DFT results

formula & symmetry & functional & result \\
\hline
Sc2AlCrS6 & R3 & r²SCAN & electron mass (in the ab plane) 2.3 m_e; electron mass (along c) 1.6 m_e \\
Ba2PuNbO6 & C2/m & r²SCAN & electron mass (along b) 0.42 m_e; electron mass (along c) 0.43 m_e; electron mass (normal to the bc plane) 12 m_e \\
C14H12O3 & P-1 & r²SCAN+rVV10 & electron mass (at 3° from a) 1.7 m_e; electron mass (at 8° from the normal to the ac plane) 7.8 m_e; electron mass (at 3° from the normal to the ab plane) 33 m_e \\
ZnSb2O6 & P42/mnm & r²SCAN & electron mass (in the ab plane) 0.27 m_e; electron mass (along c) 0.23 m_e \\
V3O2(BO3) & P21212 & r²SCAN+U & electron mass (along c) 2.2 m_e; electron mass (along a) 4.0 m_e; electron mass (along b) 7.8 m_e \\
ordered Hg0.5Zn0.5Se & Pmn21 & r²SCAN+rVV10 & electron mass (along a) 0.052 m_e; electron mass (along b) 0.055 m_e; electron mass (along c) 0.064 m_e \\
Tl2Cu2ThTe4 & C2/m & r²SCAN+rVV10 & electron mass (at 7° from c) 0.35 m_e; electron mass (along b) 0.51 m_e; electron mass (at 7° from the normal to the bc plane) 2.8 m_e \\
Li2InIO6 & R3 & r²SCAN & electron mass (in the ab plane) 0.56 m_e; electron mass (along c) 0.42 m_e \\
HoMoO4F & P21/c & r²SCAN & electron mass (along a) 2.5 m_e; electron mass (normal to the ab plane) 3.1 m_e; electron mass (along b) 20 m_e \\
BiHgO2Cl & P21/m & r²SCAN+rVV10 & electron mass (at 2° from a) 0.57 m_e; electron mass (along b) 1.1 m_e; electron mass (at 2° from the normal to the ab plane) 3.9 m_e \\
Na6ZnS4 & P63mc & r²SCAN & electron mass (in the ab plane) 0.29 m_e; electron mass (along c) 0.36 m_e \\
RbNi(CN)2Cl & I4/mmm & r²SCAN & electron mass (in the ab plane) 25 m_e; electron mass (along c) 2.8 m_e \\
K2PdF6 & P-3m1 & r²SCAN & electron mass (in the ab plane) 3.0 m_e \\
iron(III) fluoride (FeF3) & C2/m & r²SCAN+U+rVV10 & electron mass (along [10−1]) 31 m_e \\
Li2Mo(PO4)2 & Cc & r²SCAN+U & electron mass (along b) 6.2 m_e \\
Sr7Mn4O12 & P21/c & r²SCAN+U & electron mass (at 12° from a) 1.6 m_e; electron mass (at 12° from the normal to the ab plane) 2.9 m_e; electron mass (along b) 6.4 m_e \\
K2BaSiTe4 & I-42m & r²SCAN+rVV10 & electron mass (in the ab plane) 0.46 m_e; electron mass (along c) 0.32 m_e \\
CaAg2ZrF8 & I-4 & r²SCAN & electron mass (in the ab plane) 0.61 m_e; electron mass (along c) 0.78 m_e \\
CeTh2O6 & P-3m1 & r²SCAN & electron mass (in the ab plane) 7.1 m_e \\
La2PuN4 & Pbam & r²SCAN & electron mass (along c) 0.86 m_e; electron mass (along b) 12 m_e \\
NbSeBr & R3m & r²SCAN & electron mass (in the ab plane) 4.5 m_e; electron mass (along c) 4.7 m_e \\
Rb3Ca2HgF9 & P-3m1 & r²SCAN & electron mass (in the ab plane) 1.1 m_e; electron mass (along c) 1.2 m_e \\
beta-tantalum oxynitride & - & r²SCAN & electron mass (at 5° from the normal to the ab plane) 0.78 m_e; electron mass (along b) 1.1 m_e; electron mass (at 5° from a) 1.1 m_e \\
ordered HgI1.5Cl0.5 & Pmm2 & r²SCAN+rVV10 & electron mass (along b) 0.19 m_e; electron mass (along a) 0.24 m_e; electron mass (along c) 0.27 m_e \\